DFT results

r²SCAN+rVV10 run on film of Fm-3m Cu(100) on Pnnm RuAs2(101) finished: minimum distance across the interface d_min = 2.32 Å, interface dipole potential = -0.10 eV
r²SCAN+rVV10 run on scheelite-type PbWO4(001) covered by Pb(001) (remark: this method failed a lab check: a work of adhesion's change between two substrates) finished: work of separation (WoS) = 0.34 J/m², W_adh (upper limit 2 × metal surface energy) = 0.34 J/m², equilibrium wetting angle θeq = 105 degrees
r²SCAN+rVV10 run on ruthenium diboride-type RuB2(110) covered by CuZn(110) finished: work of separation (WoS) = 3.08 J/m², W_adh (upper limit 2 × metal surface energy) = 3.08 J/m², equilibrium wetting angle θeq = 25 degrees, interlayer distance at the interface = 1.71 Å
r²SCAN+rVV10 run on film of Fd-3m Ca2Nb2O7(110) on F-43m ZnS(110) finished: work of interfacial separation = 0.70 J/m², minimum distance across the interface d_min = 2.02 Å, interface dipole potential = -0.82 eV
r2SCAN run on Gd3Si5 contact on ZnTe(001) finished: interfacial energy σ = -0.01 J/m²
r²SCAN+rVV10 run on film of P63/mmc PdTe(10-10) on Fm-3m TaN(100) finished: work of interfacial separation = 1.28 J/m², minimum distance across the interface d_min = 2.75 Å, work function of PdTe minus that of TaN = 1.79 eV
r²SCAN+rVV10 run on film of I4/m Nb21S8(110) on Pm-3m ScAl3(110) finished: work of interfacial separation = 3.47 J/m², minimum distance across the interface d_min = 2.46 Å, work function of Nb21S8 minus that of ScAl3 = -0.42 eV
r²SCAN+rVV10 run on Im-3m W(100) on Pmn21 Cu2HgSiS4(110) (remark: this method failed a lab check: work of separation) finished: work of interfacial separation = 2.79 J/m²
r²SCAN+rVV10 with HSE06 band edges run on film of Ibam SiS2(100) on Cmcm MgTi2O5(001) finished: hole barrier from SiS2 into MgTi2O5 = -0.93 eV, electron barrier from MgTi2O5 into SiS2 = -1.50 eV
r²SCAN+rVV10 run on film of Cmcm NiB(010) on I-42d AgGaS2(101) (remark: this method failed a lab check: work of separation) finished: work of interfacial separation = 1.28 J/m²
r²SCAN+rVV10 run on film of Pm-3m YPt3(111) on Fm-3m SrS(100) finished: minimum distance across the interface d_min = 2.48 Å, interface dipole potential = 1.75 eV
HSE06+SOC run on HgMgSe (43.75% Hg)/ZnTe, pseudomorphic on ZnTe(001) finished: electron barrier from Hg0.4375Mg0.5625Se into ZnTe = 1.349 eV, hole barrier from Hg0.4375Mg0.5625Se into ZnTe = -0.898 eV, calculated Eg(Hg0.4375Mg0.5625Se) = 1.538 eV, calculated Eg(ZnTe) = 1.989 eV
r2SCAN run on Cd contact on diamond(110) finished: interfacial energy σ = 4.66 J/m²
HSE06 run on boron impurity on the Si site at the Si(001)/SiO2 interface, structural model including a dimer, 2D concentration of 1.69×10¹⁴ atoms per cm² (remark: an idealized interface; this method failed its lab check) finished: segregation energy from bulk Si = -0.18 eV
a dielectric-dependent hybrid+SOC run on SrHfO3/KNbO3, pseudomorphic on KNbO3(001) finished: hole barrier from SrHfO3 into KNbO3 = -0.375 eV, calculated Eg(SrHfO3) = 6.318 eV, calculated Eg(KNbO3) = 2.889 eV
HSE06+SOC run on InGaAs (62.5% In)/InGaAs (75% In), pseudomorphic on InP(001) finished: electron barrier from In0.625Ga0.375As into In0.75Ga0.25As = -0.055 eV, hole barrier from In0.625Ga0.375As into In0.75Ga0.25As = -0.032 eV, calculated Eg(In0.625Ga0.375As) = 0.536 eV, calculated Eg(In0.75Ga0.25As) = 0.448 eV